Simulation summary

Formula & Symmetry & Case & Theory & Remark & Result \\
\hline
carborundum (SiC) & F-43m & under uniaxial compression along [110], all other stress components relaxed & GGA-PBEsol & not checked against measurements; in r2SCAN an instability sets in before the peak & compressive σ_ideal (Cauchy stress, first peak) 118.7 GPa; engineering compression strain ε_peak corresponding to the peak stress 20 % \\
HfZrO4 & Pc & F on O's site next to Si on Hf's site, polar orthorhombic phase, Hf and Zr in alternate (001) planes, charge 0, spin 1/2, on the O site with 2 Hf and 1 Zr at a mean 2.11 Å, about C1 symmetry, nucleus: O with 1 Si at 1.72 Å, 2 Zr at 2.28 to 2.30 Å and 1 Hf at 2.34 Å, 1.72 Å from the atom with the most spin & HSE & this charge is never the stable one & ¹⁷O principal hyperfine coupling constant (smallest in magnitude) -51.2 MHz; intermediate-magnitude principal value of the ¹⁷O hyperfine tensor -51.4 MHz; oxygen-17 hyperfine interaction tensor eigenvalue farthest from zero -75.1 MHz; core correction A1c to the ¹⁷O Fermi-contact hyperfine coupling 5.30 MHz \\
HfI₄ adsorbed at the bare (100) face of cubic TaN, distorted & - & undissociated, 0.65 molecules/nm² & rev-vdW-DF2 & the same calculation in r2SCAN+rVV10 missed its lab check; distant slab atoms move, so it may depend on the cell's size; the thin slab distorts; the surface is metastable, as it has a lower form & electronic adsorption energy ΔE_ads, exothermic negative -4.09 eV \\
zircon (ZrSiO₄) & - & gallium replacing silicon & r²SCAN with HSE06 band edges + a polaron self-interaction correction & the host's gap may be too narrow; this method missed its lab check & acceptor ionization energy (-1/0) 1.06 eV; charge-state transition level (-1/0) under the CBM 5.39 eV \\
Si-centred dangling bond with C₃ back-bonds near the nitrogen-incorporated SiO₂/4H-SiC polar-face interfaces & - & 0.7 Å into the 4H-SiC from interface 1, the Si face, (0001), of 4H-SiC against nitrided SiO2, total charge 0, reaction: Si• + H2S → Si-SH + H & RPBE & one path at one site in one model; the bonds that change differ from those named; not checked against measurements & initial-state energy, EIS, with the lone neutral dangling bond and H₂S in the gas phase as the energy zero 1.58 eV \\
homogeneous gas-phase protolytic reaction between GeH₄ and H₂O₂ producing GeH₃OOH and H₂ & - & - & ωB97X-D3(BJ) & - & ΔSr(T = 298 K, P = 1 bar) -12.3 J/(mol K); ΔZPE_rxn -15.3 kJ/mol \\
reaction Ru(CH2CHCHCH2)(PhEt)* + O* → Ru(CH2CHCCH2)(PhEt)* + OH* on Ru(10-15) precovered with 5.9 O per nm² & - & 1.69 nm² cell, PhEt: ethylbenzene & RPBE//rev-vdW-DF2 & the layer rearranges into a higher form than its reference, and a lower one may exist; the search may have missed a lower arrangement of the layer; the clean surface's cell may differ in width & ΔEa,app (covered − clean), with gas-phase reference states 2.15 eV \\
β-Si₃N₄(0001) with a density of 6.0 nm⁻² F and 6.0 nm⁻² NH & - & recoil ejection of SiF from the surface, kick 50° from the outward normal at a random open azimuth to the group SiF as a whole, which has 3 Si-N bonds to the surface and whose Si lies 1.28 Å below the highest atom, 1.50 nm² cell at 0 K, one trajectory after a recoil of 27.73 eV & r²SCAN molecular dynamics & - & normal component of the SiF kinetic energy after 7.63 fs 9.59 eV; normal component of the SiF kinetic energy after 16.32 fs 7.01 eV; normal component of the SiF kinetic energy after 26.3 fs 5.22 eV; normal component of the SiF kinetic energy after 38.73 fs 3.27 eV; normal component of the SiF kinetic energy after 53.32 fs 2.47 eV; normal component of the SiF kinetic energy after 70.2 fs 1.84 eV \\
aqueous cleavage of the Si-O bond of Si(OH)3-OAs(OH)2 (a cluster model of arsenic-doped oxide) by HF with HCl & - & 3 more waters included explicitly, 1 mol dm⁻³ etchant with its components already associated, proceeds associatively & PBE0-D3(BJ)/SMD//B3LYP-D4 & this method missed its lab check; the change with temperature is unreliable & log10 of the Eyring rate constant per bond (s⁻¹) at 80 °C and 1 M preassociated etchant 4.6 \\
SiO2 on the polar faces of GaN & - & Si atom (bonded to 1 H at 1.48 Å and 3 O at 1.62 to 1.63 Å; 2.6 Å from the defect's centre; 2.3 Å into the amorphous SiO2 from the interface at the Ga face (0001) of GaN) at an O vacancy (charge +2; 2.5 Å into the amorphous SiO2 from the interface at the Ga face (0001) of GaN) in a stack & PBEsol ΔSCF on HSE06 geometries & atoms' shifts narrowly missed their lab check; one small model of the interface; a bond of the stack has broken; this charge may be bound only by the small cell; the frozen core made Si's shifts 12% too large in test molecules & defect-induced shift in the Si 2p binding energy of the same atom 0.29 eV; contribution of initial-state effects to the silicon 2p XPS shift compared with the same atom without the defect 0.46 eV; final-state relaxation contribution to the Si 2p BE shift vs. the same atom with no defect -0.17 eV \\
aluminium nitride (AlN) & - & technetium replacing aluminum, charge -2, spin 2, about Cs symmetry, nucleus: Al with 4 N at 1.81 to 1.92 Å, 3.27 Å from the atom with the most spin, mean of 2 alike & r²SCAN on HSE06 geometries & - & ²⁷Al CQ -6.65 MHz; net unpaired spin inside the atomic Voronoi polyhedron 0.021 electrons \\
an O vacancy near the interface of amorphous Y2O3 on amorphous SiO2 & - & 3.7 Å into the amorphous Y2O3 from interface 1, at a site bonded to 3 Y & HISS & one site in one model; a lower structure may be missing; the same calculation in HSE06 missed its lab check & (+2/+1) charge transition level above the VBM of amorphous Y₂O₃ 4.21 eV \\
polar orthorhombic (Pca21) HfO₂ with Al on 12.5% of the cation sites and compensating vacancies on 3.12% of the O sites & - & (001) film, 0% biaxial strain, Hf₂₈Al₄O₆₂ SQS cell, homogeneous polarization switching with polar and spacer layers interchanged & LDA & not checked against measurements; a more distorted form of the stress-free polar phase is lower & ΔEsw (switching barrier) 15.6 meV per formula unit; energy difference between the reversed and initial states at fixed dopant positions -24.9 meV per formula unit; spontaneous polarisation along c, taken as half the switched charge 33.7 μC/cm2 \\
stibnite diantimony trisulfide & - & arsenic interstitial defect & HSE & a lower state may be missing; a charge may not be stable; this method missed its lab check & maximum stable charge state, q_max 5 e \\
beta-Ga2O3 & C2/m & S on O's site next to a vacancy of Ga, on the Ga site with 4 O neighbours at a mean 1.84 Å and the O site with 4 Ga neighbours at a mean 2.01 Å, net spin 1 μB at charge +2 and 0 μB at charge +1, in a metastable form at charge +2 and +1 & HSE06 + one-dimensional multiphonon theory & it has rearranged away from the named sites; one charge is never the lowest (negative U); the same atoms are lower as another defect; from an extrapolated curve; other routes probably dominate; such values missed their lab check badly, and real capture can be far faster & electron capture cross section by direct multiphonon emission at 300 K for the defect in charge state +2 2.2e-16 cm²; electron capture cross section by direct multiphonon emission at 150 K for the defect in charge state +2 7.4e-17 cm²; electron capture cross section by direct multiphonon emission at 450 K for the defect in charge state +2 6.3e-16 cm²; electron capture coefficient Cn at 300 K by direct multiphonon capture, initial charge state +2 4.9e-09 cm³/s; Eσ for electron capture near 300 K, initial charge state q = +2 0.06 eV \\
diamond(100)-(2×1) with each dimer atom capped by one H & - & etch step (*C)2(*CH)CH + HCl(g) → (*C)(*CH)CHCl + *CH (HCl breaking the C-C back bond), 1.01 nm² surface cell & r²SCAN+rVV10 & - & C-Cl distance at the transition state (a bond that the reaction forms) 2.34 Å; C-H distance at the transition state (a bond that the reaction forms) 1.09 Å; scissile Cl–H bond length in the transition structure 2.35 Å; scissile C–C bond length in the transition-state geometry 2.43 Å; lower limit of the transition-state imaginary vibrational frequency 262 cm^-1 \\
amorphous Ga-Zn oxide (Ga:Zn = 1:5) & - & Zn atom (bonded to 4 O; 3.63 Å from the defect) at an O vacancy (charge +2; the missing O was bonded to 1 Ga and 2 Zn; nearest metals Zn at 2.0 Å, Zn at 2.7 Å, Ga at 2.7 Å, Zn at 2.8 Å and Zn at 3.0 Å) & HSE06 on r²SCAN geometries & such values missed their lab check; a learned potential made the glass; includes a lasting rearrangement of the glass & C_Q(⁶⁷Zn) 41.6 MHz \\
transition state for the gas-phase protolysis reaction BCl₃ + (CH₃)₃CNH₂ → BCl₂NHC(CH₃)₃ + HCl & - & along the singlet reaction coordinate & ωB97X-D3(BJ) & - & length of the forming H–Cl bond 1.69 Å; Mayer bond order (MBO) of the H–Cl bond being formed 0.47 \\
gas-phase product complex Pt(N(CH₃)₂)Cl(CO)₂·Al(N(CH₃)₂)2Cl from the ligand exchange PtCl₂(CO)₂ + Al(N(CH₃)₂)3 & - & multiplicity = 1 & ωB97X-D3(BJ) & - & entropy relative to the separated reactants at 298 K and 1 bar -198.6 J/(mol K); length of the extra platinum-nitrogen bond connecting the two reaction partners 2.10 Å; Pt-N Mayer bond order (extra bond between the reactants) 0.49; length of the extra chlorine-aluminum bond connecting the two reaction partners 2.15 Å; Cl-Al Mayer bond order (extra bond between the reactants) 1.01; q_Hirshfeld (first reactant fragment) 0.12 e \\
antipolar orthorhombic Pbca ZrO₂ with a titanium cation fraction of 12.5% & - & polar-phase (001) in-plane lattice, ε∥ = -2%, this phase in its lowest-energy epitaxial orientation, single quasirandom Zr₂₈Ti₄O₆₄ supercell & r²SCAN+rVV10 & - & effective coordination number around Ti 6.3; average length of bonds to Ti 2.041 Å; effective coordination number around Zr 6.8; average length of bonds to Zr 2.146 Å; effective coordination number around O 3.4; average length of bonds to O 2.126 Å \\
anatase-phase TiO₂ with antimony substituting for 4 of the titanium atoms and 1 titanium vacancy in 12 formula units & - & most stable of the configurations tested, unstressed P1 structure, axes as in ideal anatase with a ≤ b, single-domain constant-strain values at 0 K & r²SCAN+rVV10 with PBEsol's Born charges and ε∞ & this method missed its lab check & a-axis relative permittivity between −1 and +1 MV/cm 24.4; induced polarization P_ind (1 MV/cm, E ∥ a, stiffer sense) 2.06 μC/cm2; dielectric energy density under 1 MV/cm applied in the less polarizable sense along a 1.03 J/cm³; field-induced polarization along a at 1 MV/cm (softer sense) 2.08 μC/cm2; stored energy density at 1 MV/cm along a (softer field polarity) 1.04 J/cm³ \\
H₃PO₄-mediated Mo–O bond scission in the MoO₃ model cluster MoO₂(OH)-OMoO₂OH in water & - & no extra explicit H2O, [etchant] = 1 M, pathway where the new group coordinates to the metal first & ωB97M-V/C-PCM//B3LYP-D4 & this method missed its lab check; includes the metal's uptake of water; the metal may hold too few waters; forms with a further bridge, which can be much lower, were left out & Gibbs free energy of the reactant complex relative to the separated reactants at 25 °C 11.8 kJ/mol; relative Gibbs energy of TS1 (Mo-O formation, 25 °C, separated reactants taken as zero) -1.3 kJ/mol; Gibbs free energy of the first intermediate (bond intact, new non-water ligand on the metal) relative to the separated reactants at 25 °C -15.1 kJ/mol; TS2 free energy referenced to the free reactants (H-transfer step, T = 25 °C) 15.7 kJ/mol; second-intermediate free energy referenced to the free reactants (bond not yet broken, entering group other than water bonded to the metal, 25 °C) 13.1 kJ/mol; Gibbs free energy change from the isolated reactants to transition state 3 (molybdenum–oxygen bond scission) at 25 °C 29.1 kJ/mol \\
Al(CH₃)₂Cl* → Al(CH₃)Cl* + CH₃* on Ta-precovered, Al-terminated Al₃Ta(110) (17.9 Ta/nm²) & - & surface cell area 1.4 nm² & harmonic transition-state theory on r²SCAN+rVV10//rev-vdW-DF2 & the same calculation in rev-vdW-DF2 missed its lab check on clean surfaces' barriers; no saddle, as the path falls straight to the products; may be too fast, as any rise to the separated fragments isn't counted; further bonds break past the saddle & log10 of the probability of reaction per surface impingement from the gas at 300 °C 0.0 \\
RuF₅* → RuF₄* + F* on CsCl-type RuSi(110), Ru/Si termination, 16.5 Ru per nm² precoverage & - & surface cell area 0.97 nm² & harmonic transition-state theory on rev-vdW-DF2 & this method missed its lab check on clean surfaces' barriers; may be too fast, as any rise to the separated fragments isn't counted & log10 of the probability of reaction per surface impingement from the gas at 300 °C 0.0 \\